Calculations on InP$_{0.4375}$As$_{0.5625}$/Al$_{0.25}$In$_{0.75}$P, (001) orientation, at the in-plane lattice constant of InP with HSE06+SOC yield a conduction band lineup (Al0.25In0.75P measured from InP0.4375As0.5625) of 0.592 eV, a valence band lineup (InP0.4375As0.5625 measured from Al0.25In0.75P) of 0.400 eV, a theoretical band gap of InP0.4375As0.5625 of 0.767 eV and a theoretical band gap of Al0.25In0.75P of 1.76 eV.

With HSE06+SOC, we obtain for GaN/Ga$_{0.3125}$Al$_{0.6875}$N, (10$\bar{1}$0) orientation, at the in-plane lattice constant of GaN a conduction band lineup (Ga0.3125Al0.6875N measured from GaN) of 0.693 eV, a theoretical band gap of GaN of 3.22 eV and a theoretical band gap of Ga0.3125Al0.6875N of 4.28 eV.

Calculations on Al0.125In0.875As/AlSb0.75As0.25, (001) orientation, at the in-plane lattice constant of Al0.125In0.875As with HSE06+SOC yield a conduction band lineup (AlSb0.75As0.25 measured from Al0.125In0.875As) of 1.07 eV, a valence band lineup (Al0.125In0.875As measured from AlSb0.75As0.25) of -0.165 eV, a theoretical band gap of Al0.125In0.875As of 0.567 eV and a theoretical band gap of AlSb0.75As0.25 of 1.47 eV.

Calculations on InAs0.25P0.75/In0.5625Ga0.4375Sb on Al0.25Ga0.75Sb(001) with HSE06+SOC yield a conduction band lineup (In$_{0.5625}$Ga$_{0.4375}$Sb measured from InAs$_{0.25}$P$_{0.75}$) of 0.408 eV, a valence band lineup (InAs$_{0.25}$P$_{0.75}$ measured from In$_{0.5625}$Ga$_{0.4375}$Sb) of -0.894 eV, a theoretical band gap of InAs$_{0.25}$P$_{0.75}$ of 0.740 eV and a theoretical band gap of In$_{0.5625}$Ga$_{0.4375}$Sb of 0.254 eV.

Calculations on ZnS0.5Te0.5/AlAs0.5P0.5 on GaAs0.71P0.29(110) with HSE06+SOC (remark: this method failed a lab check: barrier for electrons) yield a conduction band lineup (AlAs$_{0.5}$P$_{0.5}$ measured from ZnS$_{0.5}$Te$_{0.5}$) of -0.409 eV.

With HSE06+SOC, we obtain for GaSb$_{0.9375}$As$_{0.0625}$/AlAs, (001) orientation, at the in-plane lattice constant of In$_{0.8125}$Ga$_{0.1875}$As$_{0.3125}$P$_{0.6875}$ a conduction band lineup (AlAs measured from GaSb0.9375As0.0625) of -0.282 eV, a valence band lineup (GaSb0.9375As0.0625 measured from AlAs) of 1.29 eV, a theoretical band gap of GaSb0.9375As0.0625 of 0.667 eV and a theoretical band gap of AlAs of 1.67 eV.

With HSE06+SOC, we obtain for Si$_{0.75}$Ge$_{0.125}$Sn$_{0.125}$/Si, (001) orientation, at the in-plane lattice constant of Si a conduction band lineup (Si measured from Si$_{0.75}$Ge$_{0.125}$Sn$_{0.125}$) of -0.00400 eV, a valence band lineup (Si$_{0.75}$Ge$_{0.125}$Sn$_{0.125}$ measured from Si) of 0.597 eV, a theoretical band gap of Si$_{0.75}$Ge$_{0.125}$Sn$_{0.125}$ of 0.530 eV and a theoretical band gap of Si of 1.12 eV.

Calculations on Ga$_{0.125}$In$_{0.875}$As/AlSb$_{0.4375}$As$_{0.5625}$, (001) orientation, at the in-plane lattice constant of In$_{0.375}$Al$_{0.625}$As with HSE06+SOC yield a conduction band lineup (AlSb0.4375As0.5625 measured from Ga0.125In0.875As) of 0.958 eV, a valence band lineup (Ga0.125In0.875As measured from AlSb0.4375As0.5625) of 0.172 eV, a theoretical band gap of Ga0.125In0.875As of 0.376 eV and a theoretical band gap of AlSb0.4375As0.5625 of 1.51 eV.